DFT results

crystal  symmetry  theory  result  measured
Sr₄Sn₃O₁₀  I4/mmm, no. 139  r2SCAN meta-GGA  gap slope with pressure 79.7 meV/GPa; computed gap slope with log volume -11.7 eV; computed least direct gap slope with log volume -12.2 eV; hydrostatic bulk modulus 147 GPa  -
Y₂MgS₄  Cmc2₁, no. 36  r2SCAN meta-GGA  gap slope with pressure -41.7 meV/GPa; computed gap slope with log volume 3.13 eV; computed least direct gap slope with log volume 2.55 eV; hydrostatic bulk modulus 75.0 GPa  -
empressite (AgTe)  -  r²SCAN+rVV10  gap slope with pressure -18.0 meV/GPa; computed gap slope with log volume 0.67 eV; computed least direct gap slope with log volume -0.38 eV; hydrostatic bulk modulus 37.2 GPa  -
strontium nickel niobate  P3̄m1, no. 164  r²SCAN+U  gap slope with pressure -26.7 meV/GPa; computed gap slope with log volume 4.25 eV; computed least direct gap slope with log volume 4.31 eV; log moment slope with log volume -0.07; hydrostatic bulk modulus 159 GPa  -
Ga₂SeS₂  Cc, no. 9  r2SCAN meta-GGA  gap slope with pressure 41.7 meV/GPa; computed gap slope with log volume -1.44 eV; computed least direct gap slope with log volume -1.35 eV; hydrostatic bulk modulus 34.7 GPa  -
Cu2MnGeTe4  I-42m  r²SCAN+rVV10  gap slope with pressure 28.6 meV/GPa; computed gap slope with log volume -1.55 eV; computed least direct gap slope with log volume -1.55 eV; log moment slope with log volume 0.14; hydrostatic bulk modulus 54.0 GPa  -
Ba₂TiTaO₆  Immm, no. 71  r²SCAN+U  gap slope with pressure -32.2 meV/GPa; computed gap slope with log volume 5.31 eV; computed least direct gap slope with log volume 4.54 eV; log moment slope with log volume 0.58; hydrostatic bulk modulus 165 GPa  -
ZnGa₂Te₂S₂  C2, no. 5  r²SCAN+rVV10  gap slope with pressure 4.3 meV/GPa; computed gap slope with log volume -0.19 eV; computed least direct gap slope with log volume -1.35 eV; hydrostatic bulk modulus 44.3 GPa  -
Y₃AsO₆  Cmc2₁, no. 36  r2SCAN meta-GGA  gap slope with pressure -31.0 meV/GPa; computed gap slope with log volume 3.72 eV; hydrostatic bulk modulus 120 GPa  -
SrBiO₂(NO₃)  Cm, no. 8  r2SCAN meta-GGA  gap slope with pressure -80.2 meV/GPa; computed gap slope with log volume 3.76 eV; computed least direct gap slope with log volume 3.39 eV; hydrostatic bulk modulus 46.8 GPa  -
VSbF10  P-1  r²SCAN+rVV10  gap slope with pressure 77.1 meV/GPa; computed gap slope with log volume -1.07 eV; computed least direct gap slope with log volume -1.05 eV; hydrostatic bulk modulus 13.9 GPa  -
rubidium cadmium trichloride  Pnma, no. 62  r²SCAN+rVV10  gap slope with pressure 43.6 meV/GPa; computed gap slope with log volume -1.09 eV; computed least direct gap slope with log volume -1.73 eV; hydrostatic bulk modulus 25.1 GPa  -
VWSe₂S₂  P6̄m2, no. 187  r²SCAN+rVV10  gap slope with pressure -66.8 meV/GPa; computed gap slope with log volume 2.48 eV; computed least direct gap slope with log volume -0.75 eV; log moment slope with log volume 0.47; hydrostatic bulk modulus 37.1 GPa  -
Rb6OCl4  R-3c  r²SCAN+rVV10  gap slope with pressure 124 meV/GPa; computed gap slope with log volume -2.10 eV; computed least direct gap slope with log volume -2.10 eV; hydrostatic bulk modulus 16.9 GPa  -
Cs4Sr3Br10  I4/mmm  r²SCAN+rVV10  gap slope with pressure 129 meV/GPa; computed gap slope with log volume -2.26 eV; computed least direct gap slope with log volume -2.94 eV; hydrostatic bulk modulus 17.6 GPa  -
Rb₂PtH₄  P4₂/mnm, no. 136  r2SCAN meta-GGA  gap slope with pressure 90.3 meV/GPa; computed gap slope with log volume -1.42 eV; computed least direct gap slope with log volume -1.54 eV; hydrostatic bulk modulus 15.8 GPa  -
K₃VO₃S  P2₁/m, no. 11  r2SCAN meta-GGA  gap slope with pressure 25.3 meV/GPa; computed gap slope with log volume -0.56 eV; computed least direct gap slope with log volume -0.69 eV; hydrostatic bulk modulus 22.2 GPa  -
C₇H₇BrN₂O  P2₁, no. 4  r²SCAN+rVV10  gap slope with pressure -142 meV/GPa; computed gap slope with log volume 2.00 eV; computed least direct gap slope with log volume 1.18 eV; hydrostatic bulk modulus 14.1 GPa  -
cubic double perovskite Sr₂ScTaO₆  -  r2SCAN meta-GGA  gap slope with pressure 12.5 meV/GPa; computed gap slope with log volume -2.11 eV; computed least direct gap slope with log volume -2.11 eV; hydrostatic bulk modulus 169 GPa  -
Sr₂CrTaO₆  I4/m, no. 87  r²SCAN+U  gap slope with pressure -16.9 meV/GPa; computed gap slope with log volume 3.03 eV; log moment slope with log volume 0.19; hydrostatic bulk modulus 180 GPa  -
NaMnSb  P4/nmm, no. 129  r2SCAN meta-GGA  gap slope with pressure -44.0 meV/GPa; computed gap slope with log volume 1.41 eV; computed least direct gap slope with log volume 0.93 eV; log moment slope with log volume 0.22; hydrostatic bulk modulus 32.2 GPa  -
MnHfO₄  P2/c, no. 13  r²SCAN+U  gap slope with pressure -10.5 meV/GPa; computed gap slope with log volume 1.45 eV; log moment slope with log volume 0.26; hydrostatic bulk modulus 138 GPa  -
ZnMn2O4  I41/amd  r²SCAN+U  gap slope with pressure -13.2 meV/GPa; computed gap slope with log volume 2.04 eV; computed least direct gap slope with log volume 2.17 eV; log moment slope with log volume 0.21; hydrostatic bulk modulus 154 GPa  bulk modulus 197 GPa
Sr₂ScWO₆  P1̄, no. 2  r²SCAN+U  gap slope with pressure -7.6 meV/GPa; computed gap slope with log volume 1.23 eV; log moment slope with log volume 0.29; hydrostatic bulk modulus 163 GPa  -
Zr₂TiSnO₈  P2, no. 3  r2SCAN meta-GGA  gap slope with pressure 25.2 meV/GPa; computed gap slope with log volume -4.63 eV; computed least direct gap slope with log volume -3.46 eV; hydrostatic bulk modulus 184 GPa  -
ScIn(PO4)2  I-4m2  r2SCAN meta-GGA  gap slope with pressure 58.6 meV/GPa; computed gap slope with log volume -9.28 eV; computed least direct gap slope with log volume -9.28 eV; hydrostatic bulk modulus 158 GPa  -
NiCr₃O₆  R3, no. 146  r²SCAN+U  gap slope with pressure -4.4 meV/GPa; computed gap slope with log volume 0.99 eV; computed least direct gap slope with log volume 1.10 eV; log moment slope with log volume 0.29; hydrostatic bulk modulus 227 GPa  -
Sr2BiTaO6  C2/m  r2SCAN meta-GGA  gap slope with pressure -26.0 meV/GPa; computed gap slope with log volume 3.58 eV; computed least direct gap slope with log volume 3.74 eV; hydrostatic bulk modulus 138 GPa  -
Ba3PbO4  C2/m  r2SCAN meta-GGA  gap slope with pressure -15.3 meV/GPa; computed gap slope with log volume 0.87 eV; computed least direct gap slope with log volume 1.39 eV; hydrostatic bulk modulus 57.1 GPa  -
K2CrCl5·H2O  Pnma  r²SCAN+U  gap slope with pressure -51.9 meV/GPa; computed gap slope with log volume 0.82 eV; computed least direct gap slope with log volume 0.50 eV; log moment slope with log volume 0.05; hydrostatic bulk modulus 15.8 GPa  -
BaMn(SeO₄)₂  R3̄, no. 148  r²SCAN+U  gap slope with pressure -27.4 meV/GPa; computed gap slope with log volume 1.36 eV; computed least direct gap slope with log volume 1.13 eV; log moment slope with log volume 0.00; hydrostatic bulk modulus 49.6 GPa  -
Hf₂ZrAu₄Sn₄  I4̄2m, no. 121  r2SCAN meta-GGA  gap slope with pressure 8.1 meV/GPa; computed gap slope with log volume -0.86 eV; computed least direct gap slope with log volume -0.23 eV; hydrostatic bulk modulus 105 GPa  -